DFT results

| Compound | Case | Method | Remark | Result |
|---|---|---|---|---|
| a-Al₂O₃ with OH coverage of 7.2 nm⁻² | surface Al atom (bonded to 5 O, and to F of the adsorbate; 1.9 Å below the adsorbate-free surface's top heavy atom) beside intact adsorbed XeF2, coverage 0.90 per nm² | r2SCAN ΔSCF on r2SCAN+rVV10 geometries | its lab check passed, but had no case like this; one small patch, and a learned potential made the glass; the surface is metastable, as it has a lower form; its calibration, in a metal, may not carry over; at best metastable, as a reacted form is lower | Al 2p3/2 binding energy (referenced to the vacuum level of the adsorbate-free surface, calibrated to one measured line) 80.08 eV |
| pristine NiAl(110) | surface Al atom (bonded to 6 Ni and 3 Al, and to Cl of the adsorbate; 0.1 Å above the adsorbate-free surface's top heavy atom; one of 4 alike) beside intact adsorbed ZrCl4, coverage 1.08 per nm² | RPBE ΔSCF on r2SCAN+rVV10 geometries | its lab check passed, but had no case like this; its calibration, in a metal, may not carry over | aluminum 2p3/2 electron binding energy below the Fermi level after calibration against a single experimental peak 72.82 eV |
| pristine RuAl(110) | surface Al atom (bonded to 6 Ru and 3 Al, and to Ti of the adsorbate; 0.2 Å below the adsorbate-free surface's top heavy atom; one of 2 alike) beside intact adsorbed TiI4, coverage 1.00 per nm² | PBEsol ΔSCF on r2SCAN+rVV10 geometries | its lab check passed, but had no case like this; partly dissociated, with a bond stretched by over 18%; its calibration, in a metal, may not carry over; at best metastable, as a reacted form is lower | aluminum 2p3/2 electron binding energy below the Fermi level after calibration against a single experimental peak 71.62 eV |
| AlN(0001), with NH2 on three in four of the top Al atoms and NH3 on the rest | surface Al atom (bonded to 3 N, and to Cl of the adsorbate; 1.9 Å below the adsorbate-free surface's top heavy atom) beside reacted Si2Cl6 (split into Cl5H2NSi2 (with NH2 from the slab, with no bond to the surface) and Cl (on Al)), coverage 1.00 per nm² | r2SCAN ΔSCF on r2SCAN+rVV10 geometries | its lab check passed, but had no case like this; the slab has an unscreened polarization field; the slab's own field lowers the top's lines by roughly 0.55 eV against the substrate's; its calibration, in a metal, may not carry over; other products may be lower | Al 2p3/2 binding energy (referenced to the vacuum level of the adsorbate-free surface, calibrated to one measured line) 77.58 eV |
| pristine Al(111) | surface Al atom (bonded to 9 Al, and to O of the adsorbate; 0.2 Å above the adsorbate-free surface's top heavy atom) beside intact adsorbed H2O, coverage 0.91 per nm² | r2SCAN ΔSCF on r2SCAN+rVV10 geometries | its lab check passed, but had no case like this | aluminum 2p3/2 electron binding energy below the Fermi level after calibration against a single experimental peak 73.17 eV; ΔBE(Al 2p3/2) vs. the substrate peak 0.52 eV; Al 2p3/2 core-level shift excluding final-state screening, relative to the same line of the substrate 0.53 eV; Al 2p3/2 core-level shift from the substrate line (final-state part only) -0.01 eV |